First-principles data

We ran r²SCAN on Nb9O21(PO4) in C2 and found that its net magnetization is 0.00 μ_B/atom. We ran HSE on ordered Hg0.25Cd0.75Te in I-42m and found that its computed band gap is 1.14 eV. When Hg0.25Cd0.75Te (alloy, F-43m) is measured, the optical gap is 1.15 eV (film, electrodeposited as x = 0.72, annealed at 300 C with Hg loss, optical absorption).